Relaxed structures from a DFT study of GaEt3 adsorbed on fluorinated anatase TiO2(101), with 5.2 terminal F and 5.2 bridging F per nm²

They can include metastable forms and reference structures, such as a clean host or a free molecule. Learned potentials proposed many of the starting structures, and made any amorphous part.

A slab (C6F24GaH15O84Ti48), relaxed in r2SCAN+rVV10 with the first 42 atoms held:
178
Lattice="11.3252 0 0 0 10.2475 0 0 0 36" pbc="T T F"
F 3.767 3.546 5.002
F 7.538 3.544 5.002
F 11.314 3.545 5
F 1.879 8.669 5.002
F 5.65 8.667 5.001
F 9.429 8.669 5.001
F 3.764 1.224 6.089
F 7.542 1.224 6.09
F 11.317 1.224 6.089
F 1.877 6.347 6.089
F 5.652 6.347 6.089
F 9.429 6.348 6.089
Ti 3.766 3.128 6.697
Ti 7.542 3.128 6.697
Ti 11.317 3.127 6.695
Ti 1.878 8.25 6.697
Ti 5.652 8.25 6.696
Ti 9.428 8.251 6.696
O 1.878 3.411 6.979
O 5.653 3.412 6.982
O 9.428 3.411 6.98
O 3.765 8.535 6.982
O 7.541 8.535 6.98
O 11.316 8.536 6.98
O 3.765 4.921 7.495
O 7.541 4.921 7.494
O 11.316 4.92 7.494
O 1.878 10.044 7.495
O 5.653 10.044 7.493
O 9.428 10.045 7.494
Ti 3.766 0.142 7.724
Ti 7.541 0.141 7.724
Ti 11.317 0.142 7.724
Ti 1.879 5.265 7.725
Ti 5.654 5.265 7.725
Ti 9.43 5.266 7.725
O 3.767 1.957 8.402
O 7.542 1.957 8.403
O 11.316 1.958 8.403
O 1.879 7.081 8.402
O 5.655 7.081 8.403
O 9.43 7.081 8.403
O 1.878 4.924 9.57
O 5.653 4.924 9.57
O 9.429 4.924 9.57
O 3.766 10.048 9.57
O 7.54 10.048 9.57
O 11.316 10.048 9.57
Ti 3.765 1.676 10.265
Ti 7.542 1.677 10.265
Ti 11.316 1.676 10.265
Ti 1.878 6.801 10.265
Ti 5.654 6.805 10.267
Ti 9.43 6.801 10.266
O 1.878 2.023 10.464
O 5.653 2.023 10.464
O 9.429 2.022 10.465
O 3.766 7.146 10.465
O 7.542 7.146 10.466
O 11.316 7.146 10.466
O 3.766 3.507 11.035
O 7.541 3.507 11.034
O 11.316 3.507 11.036
O 1.878 8.631 11.034
O 5.654 8.631 11.034
O 9.429 8.631 11.035
Ti 1.878 3.857 11.217
Ti 5.653 3.859 11.207
Ti 9.429 3.857 11.217
Ti 3.765 8.981 11.217
Ti 7.542 8.981 11.217
Ti 11.316 8.982 11.219
O 3.764 0.589 11.909
O 7.543 0.589 11.909
O 11.316 0.589 11.91
O 1.878 5.714 11.909
O 5.654 5.714 11.909
O 9.429 5.713 11.91
O 1.877 3.556 13.103
O 5.654 3.555 13.098
O 9.428 3.555 13.103
O 3.766 8.678 13.101
O 7.54 8.678 13.102
O 11.316 8.679 13.104
Ti 3.763 0.285 13.774
Ti 7.544 0.286 13.774
Ti 11.316 0.286 13.776
Ti 1.877 5.411 13.774
Ti 5.653 5.42 13.775
Ti 9.43 5.41 13.774
O 1.877 0.64 13.974
O 5.653 0.64 13.971
O 9.429 0.641 13.974
O 3.765 5.765 13.973
O 7.542 5.764 13.974
O 11.316 5.763 13.976
O 3.765 2.12 14.552
O 7.541 2.12 14.553
O 11.316 2.12 14.555
O 1.877 7.245 14.553
O 5.654 7.244 14.555
O 9.429 7.245 14.551
Ti 1.877 2.464 14.74
Ti 5.653 2.47 14.708
Ti 9.43 2.464 14.742
Ti 3.763 7.587 14.743
Ti 7.544 7.586 14.742
Ti 11.316 7.587 14.746
O 5.653 4.349 15.431
O 1.881 4.351 15.437
O 9.429 4.351 15.437
O 3.759 9.471 15.434
O 7.549 9.472 15.435
O 11.315 9.473 15.439
O 1.873 2.195 16.622
O 5.652 2.19 16.609
O 9.429 2.195 16.624
O 3.76 7.316 16.622
O 7.547 7.316 16.622
O 11.314 7.315 16.623
Ti 1.876 4.034 17.261
Ti 9.431 4.032 17.261
Ti 5.653 4.061 17.261
Ti 7.551 9.149 17.259
Ti 11.314 9.147 17.264
Ti 3.756 9.152 17.259
O 3.764 4.37 17.522
O 7.544 4.375 17.515
O 11.316 4.375 17.515
O 1.875 9.489 17.515
O 5.655 9.503 17.486
O 9.43 9.491 17.519
O 3.762 0.758 18.02
O 7.543 0.756 18.036
O 1.879 5.883 18.047
O 5.653 5.883 18.031
O 11.316 0.751 18.055
O 9.428 5.882 18.057
Ti 5.657 1.063 18.198
Ti 1.876 1.043 18.311
Ti 9.432 1.044 18.322
Ti 3.759 6.165 18.327
Ti 7.548 6.163 18.329
Ti 11.317 6.163 18.334
F 1.869 2.944 18.92
F 5.669 2.95 18.896
F 9.435 2.945 18.922
F 3.779 8.072 18.923
F 7.53 8.068 18.923
F 11.317 8.061 18.927
F 1.917 0.626 20.021
F 9.404 0.629 20.03
F 5.624 0.65 19.985
F -0.001 5.732 20.033
F 3.77 5.746 20.03
F 7.519 5.739 20.031
H 3.816 2.709 20.674
H 7.418 2.714 20.814
H 5.772 8.414 20.961
C 4.045 2.697 21.745
H 3.512 9.37 21.659
C 7.573 2.662 21.894
H 4.674 3.565 21.947
Ga 5.091 1.021 22.012
C 5.395 8.337 21.984
H 7.531 0.487 22.084
H 8.656 2.748 22.053
H 4.942 7.346 22.085
H 7.111 3.546 22.336
H 2.166 3.592 22.347
C 4.398 9.451 22.3
H 2.144 1.833 22.367
C 7.046 1.381 22.486
C 2.768 2.705 22.573
H 6.261 8.369 22.649
H 4.037 9.368 23.331
H 7.083 1.357 23.579
H 2.974 2.725 23.646

A slab (C6F24GaH15O84Ti48), relaxed in r2SCAN+rVV10 with the first 42 atoms held:
178
Lattice="11.3252 0 0 0 10.2475 0 0 0 36" pbc="T T F"
F 3.767 3.546 5.002
F 7.538 3.544 5.002
F 11.314 3.545 5
F 1.879 8.669 5.002
F 5.65 8.667 5.001
F 9.429 8.669 5.001
F 3.764 1.224 6.089
F 7.542 1.224 6.09
F 11.317 1.224 6.089
F 1.877 6.347 6.089
F 5.652 6.347 6.089
F 9.429 6.348 6.089
Ti 3.766 3.128 6.697
Ti 7.542 3.128 6.697
Ti 11.317 3.127 6.695
Ti 1.878 8.25 6.697
Ti 5.652 8.25 6.696
Ti 9.428 8.251 6.696
O 1.878 3.411 6.979
O 5.653 3.412 6.982
O 9.428 3.411 6.98
O 3.765 8.535 6.982
O 7.541 8.535 6.98
O 11.316 8.536 6.98
O 3.765 4.921 7.495
O 7.541 4.921 7.494
O 11.316 4.92 7.494
O 1.878 10.044 7.495
O 5.653 10.044 7.493
O 9.428 10.045 7.494
Ti 3.766 0.142 7.724
Ti 7.541 0.141 7.724
Ti 11.317 0.142 7.724
Ti 1.879 5.265 7.725
Ti 5.654 5.265 7.725
Ti 9.43 5.266 7.725
O 3.767 1.957 8.402
O 7.542 1.957 8.403
O 11.316 1.958 8.403
O 1.879 7.081 8.402
O 5.655 7.081 8.403
O 9.43 7.081 8.403
O 1.878 4.924 9.57
O 5.653 4.924 9.571
O 9.429 4.924 9.57
O 3.767 10.048 9.57
O 7.54 10.048 9.57
O 11.316 10.048 9.569
Ti 3.767 1.677 10.265
Ti 7.54 1.677 10.265
Ti 11.316 1.681 10.266
Ti 1.88 6.8 10.266
Ti 5.654 6.799 10.266
Ti 9.428 6.8 10.266
O 1.879 2.022 10.465
O 5.654 2.022 10.466
O 9.428 2.022 10.466
O 3.766 7.146 10.464
O 7.541 7.146 10.465
O 11.316 7.146 10.464
O 3.766 3.507 11.034
O 7.541 3.507 11.035
O 11.316 3.507 11.034
O 1.879 8.631 11.035
O 5.654 8.63 11.036
O 9.429 8.631 11.034
Ti 1.88 3.857 11.218
Ti 5.654 3.857 11.22
Ti 9.427 3.856 11.218
Ti 3.767 8.981 11.216
Ti 7.541 8.98 11.217
Ti 11.316 8.982 11.206
O 3.766 0.59 11.909
O 7.54 0.589 11.91
O 11.316 0.59 11.908
O 1.881 5.713 11.909
O 5.654 5.713 11.91
O 9.427 5.713 11.909
O 1.879 3.554 13.101
O 5.653 3.555 13.104
O 9.429 3.554 13.102
O 3.767 8.679 13.103
O 7.542 8.679 13.103
O 11.316 8.678 13.098
Ti 3.767 0.287 13.774
Ti 7.539 0.286 13.774
Ti 11.316 0.296 13.774
Ti 1.882 5.409 13.775
Ti 5.654 5.409 13.776
Ti 9.426 5.41 13.774
O 1.878 0.64 13.973
O 5.653 0.639 13.976
O 9.428 0.64 13.975
O 3.767 5.764 13.974
O 7.54 5.764 13.974
O 11.316 5.764 13.97
O 3.766 2.12 14.553
O 7.54 2.121 14.552
O 11.316 2.12 14.554
O 1.879 7.243 14.554
O 5.654 7.244 14.555
O 9.429 7.243 14.553
Ti 1.881 2.462 14.743
Ti 5.653 2.463 14.746
Ti 9.425 2.462 14.742
Ti 3.767 7.588 14.74
Ti 7.54 7.587 14.742
Ti 11.316 7.593 14.707
O 1.883 4.347 15.434
O 5.654 4.348 15.439
O 9.422 4.349 15.435
O 3.764 9.474 15.437
O 7.54 9.474 15.437
O 11.315 9.471 15.43
O 1.883 2.191 16.622
O 5.654 2.191 16.624
O 9.424 2.192 16.622
O 3.773 7.319 16.622
O 7.541 7.318 16.624
O 11.314 7.312 16.61
Ti 1.888 4.027 17.26
Ti 5.655 4.025 17.264
Ti 9.419 4.026 17.259
Ti 3.768 9.156 17.262
Ti 7.537 9.155 17.261
Ti 11.315 9.185 17.259
O 3.768 4.366 17.514
O 7.539 4.369 17.516
O 11.315 4.379 17.491
O 1.879 9.498 17.514
O 5.652 9.497 17.517
O 9.425 9.497 17.516
O 11.315 0.758 18.03
O 1.882 5.881 18.021
O 9.427 5.88 18.042
O 3.764 0.759 18.05
O 7.54 0.758 18.054
O 5.653 5.875 18.054
Ti 11.315 6.189 18.201
Ti 1.884 1.041 18.326
Ti 5.652 1.039 18.333
Ti 9.419 1.039 18.327
Ti 3.768 6.166 18.312
Ti 7.537 6.167 18.321
F 1.867 2.945 18.924
F 5.653 2.939 18.926
F 9.43 2.944 18.922
F 3.76 8.066 18.921
F 7.533 8.069 18.922
F 11.312 8.075 18.896
F 1.866 0.614 20.029
F 5.65 0.612 20.033
F 9.45 0.616 20.03
F 3.735 5.746 20.022
F 0.023 5.779 19.992
F 7.559 5.753 20.03
H 9.531 7.838 20.789
H 11.12 3.234 20.855
H 0.945 8.384 21.227
H 2.436 7.434 21.434
H 2.026 4.124 21.704
C 0.111 3.117 21.894
C 1.494 7.73 21.906
C 9.394 7.823 21.872
H 0.539 2.115 21.987
Ga 0.441 6.028 22.048
H 9.294 5.655 22.091
H 8.325 7.997 22.051
C 1.111 4.203 22.301
H 9.933 8.679 22.284
H 10.533 3.147 22.508
C 9.84 6.518 22.483
H 2.308 9.295 23.16
H 1.417 4.073 23.344
C 1.715 8.379 23.26
H 9.788 6.514 23.576
H 0.773 8.662 23.735
H 2.255 7.724 23.949

A slab (C6F24GaH15O84Ti48), relaxed in r2SCAN+rVV10 with the first 42 atoms held:
178
Lattice="11.3252 0 0 0 10.2475 0 0 0 36" pbc="T T F"
F 3.767 3.546 5.002
F 7.538 3.544 5.002
F 11.314 3.545 5
F 1.879 8.669 5.002
F 5.65 8.667 5.001
F 9.429 8.669 5.001
F 3.764 1.224 6.089
F 7.542 1.224 6.09
F 11.317 1.224 6.089
F 1.877 6.347 6.089
F 5.652 6.347 6.089
F 9.429 6.348 6.089
Ti 3.766 3.128 6.697
Ti 7.542 3.128 6.697
Ti 11.317 3.127 6.695
Ti 1.878 8.25 6.697
Ti 5.652 8.25 6.696
Ti 9.428 8.251 6.696
O 1.878 3.411 6.979
O 5.653 3.412 6.982
O 9.428 3.411 6.98
O 3.765 8.535 6.982
O 7.541 8.535 6.98
O 11.316 8.536 6.98
O 3.765 4.921 7.495
O 7.541 4.921 7.494
O 11.316 4.92 7.494
O 1.878 10.044 7.495
O 5.653 10.044 7.493
O 9.428 10.045 7.494
Ti 3.766 0.142 7.724
Ti 7.541 0.141 7.724
Ti 11.317 0.142 7.724
Ti 1.879 5.265 7.725
Ti 5.654 5.265 7.725
Ti 9.43 5.266 7.725
O 3.767 1.957 8.402
O 7.542 1.957 8.403
O 11.316 1.958 8.403
O 1.879 7.081 8.402
O 5.655 7.081 8.403
O 9.43 7.081 8.403
O 1.878 4.924 9.57
O 5.653 4.924 9.57
O 9.429 4.924 9.57
O 3.766 10.048 9.57
O 7.541 10.048 9.569
O 11.317 10.048 9.57
Ti 3.767 1.676 10.265
Ti 7.541 1.676 10.265
Ti 11.316 1.677 10.265
Ti 1.879 6.803 10.266
Ti 5.655 6.801 10.265
Ti 9.429 6.801 10.266
O 1.879 2.023 10.464
O 5.653 2.022 10.465
O 9.429 2.022 10.465
O 3.767 7.146 10.465
O 7.542 7.145 10.466
O 11.317 7.146 10.466
O 3.765 3.507 11.035
O 7.541 3.507 11.035
O 11.317 3.507 11.035
O 1.879 8.631 11.035
O 5.654 8.631 11.034
O 9.43 8.631 11.033
Ti 1.878 3.858 11.21
Ti 5.654 3.856 11.217
Ti 9.428 3.857 11.216
Ti 3.768 8.981 11.217
Ti 7.542 8.981 11.218
Ti 11.316 8.981 11.217
O 3.766 0.589 11.909
O 7.541 0.589 11.909
O 11.315 0.59 11.909
O 1.881 5.713 11.91
O 5.654 5.714 11.909
O 9.432 5.714 11.909
O 1.877 3.553 13.101
O 5.651 3.556 13.101
O 9.43 3.556 13.102
O 3.768 8.679 13.103
O 7.543 8.678 13.1
O 11.317 8.679 13.102
Ti 3.767 0.286 13.775
Ti 7.541 0.286 13.774
Ti 11.314 0.287 13.774
Ti 1.881 5.416 13.776
Ti 5.656 5.411 13.773
Ti 9.43 5.412 13.774
O 1.878 0.642 13.97
O 5.653 0.64 13.973
O 9.429 0.64 13.974
O 3.768 5.764 13.977
O 7.543 5.763 13.972
O 11.319 5.764 13.976
O 3.764 2.12 14.552
O 7.54 2.12 14.554
O 11.317 2.12 14.556
O 1.881 7.244 14.553
O 5.655 7.245 14.552
O 9.431 7.245 14.551
Ti 1.878 2.469 14.718
Ti 5.653 2.463 14.739
Ti 9.427 2.465 14.737
Ti 3.77 7.589 14.743
Ti 7.543 7.586 14.742
Ti 11.317 7.587 14.742
O 1.885 4.345 15.435
O 5.659 4.351 15.435
O 9.433 4.353 15.435
O 3.762 9.475 15.438
O 7.539 9.469 15.431
O 11.319 9.473 15.436
O 1.878 2.186 16.624
O 5.643 2.194 16.617
O 9.428 2.198 16.618
O 3.771 7.319 16.624
O 7.545 7.313 16.618
O 11.318 7.318 16.622
Ti 5.662 4.031 17.258
Ti 9.431 4.034 17.259
Ti 1.883 4.059 17.265
Ti 3.769 9.152 17.264
Ti 7.54 9.15 17.257
Ti 11.308 9.153 17.26
O 3.774 4.367 17.523
O 7.548 4.376 17.512
O 11.318 4.377 17.513
O 1.878 9.507 17.511
O 5.651 9.492 17.505
O 9.428 9.491 17.501
O 7.539 0.754 18.018
O 11.311 0.755 18.044
O 1.885 5.883 18.03
O 5.657 5.882 18.044
O 3.765 0.757 18.059
O 9.434 5.883 18.052
Ti 1.877 1.071 18.23
Ti 5.662 1.038 18.311
Ti 9.424 1.042 18.302
Ti 3.779 6.164 18.323
Ti 7.545 6.165 18.327
Ti 11.314 6.165 18.325
F 5.698 2.939 18.913
F 9.44 2.94 18.919
F 1.871 2.962 18.911
F 3.766 8.067 18.925
F 7.541 8.067 18.918
F 11.314 8.07 18.923
F 5.672 0.602 20.014
F 9.39 0.603 20.005
F 1.846 0.693 20.028
F 0.019 5.742 20.028
F 3.762 5.74 20.026
F 7.539 5.741 20.028
H 3.973 2.693 20.613
H 1.737 8.248 20.859
H 10.767 2.51 21.387
H 3.843 9.436 21.646
C 4.001 2.863 21.689
H 1.878 3.327 21.829
H 4.376 3.882 21.833
H 10.975 10.241 21.785
H 2.671 7.212 21.93
C 2.106 8.148 21.882
H 4.742 2.178 22.108
Ga 1.989 0.807 22.162
C 2.624 2.688 22.307
C 2.958 9.351 22.287
C 10.616 2.067 22.374
C 11.308 0.737 22.514
H 9.531 1.956 22.5
H 1.232 8.035 22.527
H 10.958 2.787 23.12
H 3.329 9.236 23.311
H 2.619 2.92 23.377
H 11.239 0.314 23.52

A slab (C6F24GaH15O84Ti48), relaxed in r2SCAN+rVV10 with the first 42 atoms held:
178
Lattice="11.3252 0 0 0 10.2475 0 0 0 36" pbc="T T F"
F 3.767 3.546 5.002
F 7.538 3.544 5.002
F 11.314 3.545 5
F 1.879 8.669 5.002
F 5.65 8.667 5.001
F 9.429 8.669 5.001
F 3.764 1.224 6.089
F 7.542 1.224 6.09
F 11.317 1.224 6.089
F 1.877 6.347 6.089
F 5.652 6.347 6.089
F 9.429 6.348 6.089
Ti 3.766 3.128 6.697
Ti 7.542 3.128 6.697
Ti 11.317 3.127 6.695
Ti 1.878 8.25 6.697
Ti 5.652 8.25 6.696
Ti 9.428 8.251 6.696
O 1.878 3.411 6.979
O 5.653 3.412 6.982
O 9.428 3.411 6.98
O 3.765 8.535 6.982
O 7.541 8.535 6.98
O 11.316 8.536 6.98
O 3.765 4.921 7.495
O 7.541 4.921 7.494
O 11.316 4.92 7.494
O 1.878 10.044 7.495
O 5.653 10.044 7.493
O 9.428 10.045 7.494
Ti 3.766 0.142 7.724
Ti 7.541 0.141 7.724
Ti 11.317 0.142 7.724
Ti 1.879 5.265 7.725
Ti 5.654 5.265 7.725
Ti 9.43 5.266 7.725
O 3.767 1.957 8.402
O 7.542 1.957 8.403
O 11.316 1.958 8.403
O 1.879 7.081 8.402
O 5.655 7.081 8.403
O 9.43 7.081 8.403
O 1.878 4.924 9.57
O 5.654 4.924 9.57
O 9.429 4.924 9.57
O 3.767 10.048 9.57
O 7.541 10.047 9.571
O 11.316 10.048 9.57
Ti 3.766 1.676 10.265
Ti 7.542 1.676 10.265
Ti 11.316 1.676 10.265
Ti 1.879 6.801 10.265
Ti 5.654 6.804 10.266
Ti 9.43 6.801 10.266
O 1.879 2.023 10.464
O 5.654 2.022 10.464
O 9.429 2.022 10.465
O 3.767 7.147 10.465
O 7.542 7.147 10.466
O 11.317 7.146 10.465
O 3.767 3.507 11.034
O 7.541 3.507 11.034
O 11.317 3.507 11.036
O 1.879 8.631 11.034
O 5.654 8.631 11.036
O 9.429 8.631 11.035
Ti 1.879 3.857 11.216
Ti 5.654 3.858 11.208
Ti 9.43 3.857 11.217
Ti 3.766 8.981 11.218
Ti 7.543 8.981 11.218
Ti 11.317 8.981 11.219
O 3.765 0.59 11.909
O 7.543 0.589 11.91
O 11.317 0.589 11.909
O 1.88 5.714 11.909
O 5.656 5.713 11.909
O 9.429 5.714 11.909
O 1.881 3.556 13.101
O 5.655 3.554 13.099
O 9.427 3.556 13.102
O 3.766 8.678 13.102
O 7.543 8.679 13.105
O 11.318 8.678 13.101
Ti 3.765 0.285 13.775
Ti 7.544 0.287 13.775
Ti 11.317 0.285 13.775
Ti 1.88 5.413 13.773
Ti 5.655 5.418 13.774
Ti 9.431 5.412 13.774
O 1.879 0.64 13.975
O 5.654 0.642 13.969
O 9.429 0.639 13.975
O 3.768 5.764 13.974
O 7.543 5.765 13.976
O 11.317 5.764 13.972
O 3.768 2.12 14.555
O 7.541 2.12 14.553
O 11.316 2.12 14.553
O 1.88 7.245 14.553
O 5.656 7.244 14.554
O 9.43 7.245 14.553
Ti 1.878 2.465 14.736
Ti 5.654 2.47 14.713
Ti 9.43 2.464 14.739
Ti 3.766 7.587 14.744
Ti 7.545 7.588 14.744
Ti 11.317 7.586 14.744
O 5.656 4.347 15.43
O 1.879 4.352 15.435
O 9.434 4.351 15.437
O 3.771 9.472 15.436
O 7.539 9.475 15.44
O 11.316 9.47 15.434
O 1.877 2.197 16.617
O 5.659 2.189 16.619
O 9.425 2.195 16.621
O 3.766 7.315 16.622
O 7.545 7.319 16.626
O 11.317 7.313 16.621
Ti 1.878 4.033 17.259
Ti 9.434 4.032 17.26
Ti 5.656 4.065 17.26
Ti 11.316 9.149 17.26
Ti 3.761 9.15 17.261
Ti 7.548 9.151 17.264
O 3.766 4.375 17.512
O 7.547 4.377 17.513
O 11.319 4.374 17.517
O 1.879 9.487 17.504
O 5.655 9.506 17.512
O 9.428 9.493 17.508
O 3.763 0.758 18.024
O 11.319 0.753 18.029
O 1.881 5.883 18.048
O 5.656 5.884 18.033
O 7.542 0.754 18.064
O 9.431 5.882 18.055
Ti 5.653 1.073 18.218
Ti 1.876 1.039 18.301
Ti 9.435 1.041 18.312
Ti 3.76 6.164 18.326
Ti 7.553 6.164 18.33
Ti 11.32 6.164 18.332
F 1.883 2.937 18.917
F 9.44 2.941 18.919
F 5.664 2.969 18.901
F 3.77 8.066 18.926
F 7.54 8.067 18.928
F 11.316 8.065 18.922
F 1.887 0.601 20.007
F 9.461 0.61 20.017
F 5.599 0.718 20.019
F 0 5.739 20.032
F 3.777 5.727 20.027
F 7.522 5.735 20.032
H 7.642 2.699 20.865
H 5.728 8.417 20.922
H 5.019 3.363 21.321
H 2.64 2.419 21.357
H 3.579 9.52 21.737
H 7.756 0.338 21.856
C 7.898 2.517 21.912
H 8.993 2.544 21.971
H 4.857 7.37 22.033
C 5.382 8.327 21.954
Ga 5.354 0.997 22.133
C 3.086 2.897 22.228
C 4.602 2.856 22.195
H 2.73 3.935 22.24
C 7.364 1.197 22.406
C 4.486 9.502 22.351
H 7.52 3.359 22.494
H 6.272 8.265 22.585
H 2.68 2.405 23.115
H 5.048 3.317 23.081
H 4.148 9.397 23.387
H 7.514 1.044 23.479

A slab (C6F24GaH15O84Ti48), relaxed in r2SCAN+rVV10 with the first 42 atoms held:
178
Lattice="11.3252 0 0 0 10.2475 0 0 0 36" pbc="T T F"
F 3.767 3.546 5.002
F 7.538 3.544 5.002
F 11.314 3.545 5
F 1.879 8.669 5.002
F 5.65 8.667 5.001
F 9.429 8.669 5.001
F 3.764 1.224 6.089
F 7.542 1.224 6.09
F 11.317 1.224 6.089
F 1.877 6.347 6.089
F 5.652 6.347 6.089
F 9.429 6.348 6.089
Ti 3.766 3.128 6.697
Ti 7.542 3.128 6.697
Ti 11.317 3.127 6.695
Ti 1.878 8.25 6.697
Ti 5.652 8.25 6.696
Ti 9.428 8.251 6.696
O 1.878 3.411 6.979
O 5.653 3.412 6.982
O 9.428 3.411 6.98
O 3.765 8.535 6.982
O 7.541 8.535 6.98
O 11.316 8.536 6.98
O 3.765 4.921 7.495
O 7.541 4.921 7.494
O 11.316 4.92 7.494
O 1.878 10.044 7.495
O 5.653 10.044 7.493
O 9.428 10.045 7.494
Ti 3.766 0.142 7.724
Ti 7.541 0.141 7.724
Ti 11.317 0.142 7.724
Ti 1.879 5.265 7.725
Ti 5.654 5.265 7.725
Ti 9.43 5.266 7.725
O 3.767 1.957 8.402
O 7.542 1.957 8.403
O 11.316 1.958 8.403
O 1.879 7.081 8.402
O 5.655 7.081 8.403
O 9.43 7.081 8.403
O 1.878 4.924 9.571
O 5.654 4.924 9.571
O 9.429 4.924 9.57
O 3.767 10.048 9.57
O 7.541 10.048 9.57
O 11.316 10.048 9.57
Ti 3.768 1.678 10.265
Ti 7.542 1.677 10.265
Ti 11.316 1.678 10.265
Ti 1.879 6.803 10.267
Ti 5.655 6.801 10.266
Ti 9.429 6.801 10.266
O 1.879 2.024 10.464
O 5.654 2.024 10.464
O 9.43 2.023 10.465
O 3.767 7.146 10.465
O 7.542 7.146 10.466
O 11.317 7.146 10.465
O 3.767 3.507 11.037
O 7.542 3.507 11.036
O 11.317 3.507 11.037
O 1.879 8.631 11.032
O 5.654 8.631 11.034
O 9.429 8.631 11.034
Ti 1.879 3.859 11.211
Ti 5.655 3.858 11.217
Ti 9.429 3.857 11.217
Ti 3.768 8.981 11.216
Ti 7.542 8.982 11.218
Ti 11.316 8.981 11.216
O 3.768 0.59 11.908
O 7.542 0.59 11.909
O 11.317 0.59 11.908
O 1.879 5.714 11.911
O 5.654 5.714 11.91
O 9.431 5.714 11.91
O 1.88 3.555 13.103
O 5.655 3.556 13.103
O 9.43 3.556 13.103
O 3.766 8.679 13.1
O 7.542 8.68 13.102
O 11.318 8.679 13.101
Ti 3.77 0.289 13.772
Ti 7.543 0.288 13.775
Ti 11.315 0.288 13.773
Ti 1.88 5.416 13.778
Ti 5.657 5.412 13.775
Ti 9.429 5.412 13.775
O 1.88 0.641 13.971
O 5.656 0.644 13.97
O 9.43 0.644 13.97
O 3.767 5.764 13.976
O 7.543 5.763 13.975
O 11.318 5.764 13.976
O 5.656 7.246 14.55
O 3.767 2.12 14.554
O 7.543 2.121 14.558
O 11.319 2.12 14.556
O 1.88 7.245 14.556
O 9.429 7.246 14.55
Ti 1.88 2.468 14.717
Ti 5.656 2.467 14.739
Ti 9.429 2.467 14.741
Ti 3.77 7.588 14.739
Ti 7.543 7.589 14.744
Ti 11.315 7.588 14.74
O 1.879 4.345 15.44
O 5.653 4.353 15.437
O 9.432 4.353 15.438
O 3.778 9.475 15.431
O 7.544 9.473 15.435
O 11.308 9.474 15.431
O 1.885 2.184 16.62
O 5.654 2.198 16.622
O 9.432 2.198 16.622
O 3.774 7.32 16.62
O 7.543 7.317 16.621
O 11.311 7.32 16.622
Ti 1.88 4.048 17.268
Ti 5.657 4.037 17.263
Ti 9.428 4.036 17.263
Ti 3.778 9.157 17.254
Ti 7.545 9.154 17.261
Ti 11.311 9.156 17.256
O 3.767 4.372 17.521
O 7.542 4.376 17.517
O 11.318 4.372 17.522
O 1.881 9.514 17.471
O 5.657 9.494 17.514
O 9.431 9.492 17.517
O 3.772 0.755 18.049
O 7.545 0.758 18.028
O 11.317 0.757 18.045
O 1.88 5.881 18.028
O 5.653 5.886 18.047
O 9.431 5.886 18.048
Ti 1.88 1.059 18.225
Ti 9.426 1.049 18.31
Ti 5.661 1.051 18.306
Ti 3.771 6.168 18.317
Ti 7.543 6.168 18.328
Ti 11.314 6.168 18.319
F 1.879 2.931 18.919
F 9.431 2.95 18.919
F 5.652 2.95 18.919
F 0.027 8.078 18.92
F 3.737 8.078 18.915
F 7.541 8.07 18.923
F 1.882 0.567 19.999
F 5.684 0.642 20.018
F 9.42 0.643 20.021
F 7.539 5.75 20.03
F 0.007 5.769 20.028
F 3.751 5.77 20.027
H 2.273 8.264 21.244
H 4.713 9.055 21.189
H 10.912 9.002 21.295
H 4.203 1.82 21.669
H 2.769 2.818 21.796
H 11.156 1.219 21.907
H 4.565 7.512 22.017
Ga 2.179 0.386 22.095
C 4.278 8.571 22.064
C 2.77 8.71 22.11
C 3.3 1.983 22.265
C 10.808 9.354 22.323
C 0.2 0.413 22.549
H 9.732 9.463 22.506
H 4.757 8.998 22.948
H 2.334 8.266 23.009
H 11.171 8.567 22.986
H 0.172 0.745 23.591
C 3.672 2.33 23.709
H 4.298 3.225 23.757
H 4.229 1.522 24.19
H 2.788 2.523 24.321
